Simulation summary

Q: What does r²SCAN give for the (1 0 0) facet of cubic IrCoP (space group No. 216) (a half-occupied layer of P termination above CoIr)?
A: The specific surface energy is 2.20 J/m2.

Q: What does r²SCAN give for the (1 0 1) facet of tetragonal Ni<sub>2</sub>LaSi<sub>2</sub> (space group No. 139) (a half-occupied layer of La termination above Ni)?
A: The specific surface energy is 1.60 J/m2.

Task: estimate the r²SCAN result for the (10-10) facet of hexagonal Ti<sub>2</sub>CS (space group No. 194) (S (out of Ti<sub>2</sub>S) termination above 2 Ti (out of Ti<sub>2</sub>S) and 2 C).
Answer: specific surface energy 1.79 J/m2

Task: estimate the r²SCAN result for the (2 0 -1) facet of monoclinic PaCs<sub>2</sub>F<sub>7</sub> (space group No. 15) (F termination above F).
Answer: specific surface energy 0.20 J/m2